We ran GLLB-SC on HfSiC₂ in P6₃mc, no. 186 and found that its orientationally averaged effective hole mass (harmonic average) is 0.779 m₀.

When ordered Ge₁.₅Si₁.₅N₄ in Cc, no. 9 (+3% biaxial strain in the (001) plane) is calculated with PBEsol (remark: doubtful), the orientationally averaged effective hole mass (harmonic average) is 1.221 m₀.

We ran PBE+D3(BJ) on SnPtSe4 in P-3m1 (+1.5% uniaxial strain along [11-20], other dimensions held) and found that its average nearest-neighbor distance is 2.630 Å, its shortest Se–neighbor distance in the first coordination shell is 2.537 Å and its longest Se–neighbour distance in the first coordination sphere is 2.742 Å.

When CsLiCoF4 in P4/mmm (at 4.5 GPa) is calculated with r²SCAN (remark: doubtful), the magnetic moment is 0.1 μB/atom.

When Ba₂PbMoO₆ in P4/mmm, no. 123 is calculated with PBE, the calculated E_gap is 0.0 eV.

We ran PET-OMat-S (machine-learned potential) on cubic perovskite PbMoO₃ (at 2 GPa) and found that its volume per atom is 14 Å³/atom.

When MoSSe in P-6m2 (+1% biaxial strain in the (0001) plane) is calculated with PBE+D3(BJ), the orientationally averaged effective hole mass (harmonic average) is 0.722 m₀, the strain energy per atom is 2.632 meV per atom and the direction-averaged in-plane stress σ_ip (positive for tension) is 2.426 GPa.

When LaLuAl₂O₆ in I4̄2m, no. 121 is calculated with r²SCAN, the orientationally averaged effective hole mass (harmonic average) is 1.130 m₀.

When In₃Ga₂AlN₆ in P3m1, no. 156 is calculated with PBEsol, the G_H is 70.71 GPa, the Hill Young's modulus E_H is 184.5 GPa, the C11 is 253.8 GPa, the C12 is 107.6 GPa and the C13 is 96.17 GPa.

We ran r²SCAN on Zr₂NbCN₂ in Cm, no. 8 (Cm order with 44% unlike pairs) and found that its volume per atom is 13 Å³/atom.

We ran PET-OMAD-S (machine-learned potential) on ordered GeS₀.₅Se₀.₅ in P4/mmm, no. 123 and found that its G_H is 34.93 GPa, its Hill Young's modulus E_H is 88.88 GPa, its C11 is 110.5 GPa, its C12 is 72.09 GPa, its C13 is 12.57 GPa and its C33 is 169.9 GPa.

We ran PBE on FeSbS₂Te₂ in P6̄m2, no. 187 and found that its magnetic moment is 0.2 μB/atom.